Calculated properties

We ran PBEsol on cleavage along a (0001) plane doped with Si at Co sites in hexagonal Co (P6_3/mmc, #194) (1 Si per 4 primitive in-plane unit cells (planar density 4.78 × 10¹⁴ cm⁻²), electrically neutral cell, fracture plane between layers 1.98 Å apart, Si inside the crystal before fracture) and found that its Bader charge of Si is 0.37 e, its shortest Si-Co distance is 2.447 Å, its magnetic moment of Si is 0.06 μB and its expansion normal to the sheet is 0.00 Å. We ran HSE06 on r2SCAN+rVV10 geometries on wurtzite GaN with Lu on 16.7% of the cation sites ((0001) film at -3% biaxial strain, one quasi-random Ga40Lu8N48 cell) (remark: this method missed its lab check) and found that its calculated band gap (counting any defect levels) is 3.4 eV. We ran r2SCAN on r2SCAN+rVV10 geometries on a surface Mo atom (bonded to O and 10 Mo, and to C of the adsorbate; 1.1 Å below the adsorbate-free surface's top heavy atom) beside intact adsorbed HfCp2Me2 on Mo(110)-(2×1) with 0.5 ML of O in threefold hollow sites (adsorbed at a surface density of 0.89 × 10¹⁴ per cm²) (remark: at best metastable, as a reacted form is lower) and found that its Bader charge of Mo (ground state) is 0.53 e and its Bader charge of Mo (with the core hole, counting its charge) is 0.07 e. When the loss of one O atom from adsorbed CH3CO to the Ni(111) surface, leaving CH3C* and O* is calculated with r2SCAN+rVV10//rev-vdW-DF2 (remark: the same calculation in rev-vdW-DF2 missed its lab check), the activation barrier from the adsorbed reactant is 0.85 eV. When a Ga atom (bonded to 4 O; 3.57 Å from the defect) at an O vacancy (charge +2; the missing O was bonded to 3 In and 1 Ga; nearest metals In at 2.2 Å, Ga at 2.2 Å, In at 2.4 Å, In at 2.9 Å and Zn at 3.5 Å) in InGaZnO4 (amorphous) is calculated with HSE06 on r2SCAN geometries (remark: such values missed their lab check; a learned potential made the glass), the quadrupole coupling C_Q of ⁷¹Ga is 12.6 MHz. We ran r2SCAN on an O atom (bonded to 3 In and 1 Zn; 2.98 Å from the defect) at an O vacancy holding one H (charge +1; as H on metal; the missing O was bonded to 1 In and 3 Zn; nearest metals Zn at 1.9 Å, Zn at 2.0 Å, In at 2.4 Å, Zn at 2.8 Å and Zn at 3.1 Å) in amorphous In-Zn oxide (In:Zn = 1:5) (remark: not checked against measurements; a learned potential made the glass; without the cell's charged background, about 0.2 eV higher per unit of positive charge; with the core hole its sign may differ) and found that its initial-state O 1s binding-energy shift (relative to its element's mean in the defect-free film) is 0.07 eV and its initial-state O 1s binding-energy shift (relative to the same atom without the defect) is 0.08 eV. We ran transition-state theory on optB88-vdW//r2SCAN+rVV10 on tetrakis(ethylmethylamido)hafnium adsorbed on a full inhibitor layer of bis(dimethylamino)dimethylsilane (bound by SiMe2(NMe2)2 + H* → SiC4H12N* + C2H7N; 1.7 per nm²), less one molecule per cell, on a-HfO2 slab with 6.7 surface OH per nm² (1.19 nm² slab cell, gas phase at 10 Pa) (remark: not checked against measurements; crowded by its periodic images; one patch of a glass that a learned potential made; with estimated vibrations) and found that its log10 of the equilibrium fractional coverage by the intact molecule, ignoring reactions (250 °C) is -0.2. We ran r2SCAN+rVV10 on a C atom (in C3H8N; bonded to 3 H and N) of reacted Zr(NEtMe)4 (split into C9H24N3Zr (on O and Si) and C3H8N (on Si)) on dried amorphous SiO2 surface with strained, exposed Si and a free OH density of 1.4 nm⁻² (adsorbed at a surface density of 0.69 × 10¹⁴ per cm²) (remark: one small patch, and a learned potential made the glass; the surface is metastable, as it has a lower form; other products may be lower) and found that its shortest bond length C-H is 1.09 Å, its longest bond length C-H is 1.10 Å, its bond length C-N is 1.46 Å and its height above the adsorbate-free surface's top heavy atom is -0.9 Å. We ran transition-state theory on HSE06-D3(BJ)//r2SCAN+rVV10 on the reaction Ru(C6H6)(chd) → Ru(C6H6)* + chd (Ru(C6H6)(chd) = (benzene)(1,3-cyclohexadiene)ruthenium) on Si(100)-(2×1), with one H on each dimer atom (1.18 nm² cell, gas at 10 Pa) (remark: r2SCAN+rVV10 missed its lab check on sticking probabilities; a lower path may exist; from a constrained structure, not a true saddle; the products lie above the transition state; with estimated vibrations) and found that its Arrhenius activation energy of the reaction from the adsorbed state (250 °C) is 1.59 eV, its log10 of the rate constant of the reaction from the adsorbed state in s⁻¹ (250 °C) is -2.6 and its log10 of the reaction probability per collision (250 °C) is -14.1. When Hf(NO3)4 adsorbed on a full inhibitor layer of butanethiol (bound by BuSH → C4H9S* + ½ H2; 5.7 per nm²), less one molecule per cell, on clean ruthenium (0001) surface (lateral cell area: 1.57 nm²) is calculated with optB88-vdW//r2SCAN+rVV10 (remark: not checked against measurements; the adsorbed precursor is ionized, so this holds only at about one per cell), the molecular adsorption energy (negative if bound) is -1.31 eV. We ran ωB97M-V//ωB97X-D3(BJ) on [Ni(PF3)]⁺ → [PF3]⁺ + Ni (gas phase) (remark: not checked against measurements; unsure, as CCSD(T) disagrees; the double hybrid and the other functionals disagree) and found that its dissociation energy at 0 K is 5.52 eV. We ran scalar-relativistic LDA on an isolated C⁰–Cd⁰ atom pair (lowest-lying state found, central collision (b = 0), energy in the centre-of-mass frame) (remark: not checked against measurements) and found that its distance of closest approach (at 1000 eV) is 0.4166 Å and its distance of closest approach (at 3000 eV) is 0.2673 Å. We ran ωB97M-V//ωB97X-D3(BJ) on the formation of neutral H and a weakly bound [GaH2(thf)]⁻ fragment cluster by DEA to GaH3(thf) in the gas phase (thf: tetrahydrofuran) (remark: not checked against measurements) and found that its thermochemical threshold energy at 0 K is 2.61 eV. We ran HSE06 ΔSCF on r2SCAN+rVV10 geometries on a surface Al atom (bonded to 3 O, and to C of the adsorbate; 0.3 Å above the adsorbate-free surface's top heavy atom) beside intact adsorbed Pt(MeCp)Me3 on bare α-Al2O3(0001) (coverage 0.73 per nm²) (remark: its lab check passed, but had no case like this) and found that its core-level Al 2p3/2 binding-energy shift (relative to the substrate's own line) is -0.47 eV. We ran rev-vdW-DF2 on the CF3C(O)O/Cu(111) adsorption system (remark: this method missed its lab check) and found that its formation energy (against H2O(g), CH4(g), HF(g) and H2(g)) is 3.95 eV. We ran HSE06 on r2SCAN geometries on the (111) intrinsic stacking fault in cubic AlAs (F-43m, #216) (n-type, carrier concentration 10×10²⁰ cm⁻³) (remark: not checked against measurements) and found that its fault energy is 51.7 mJ/m².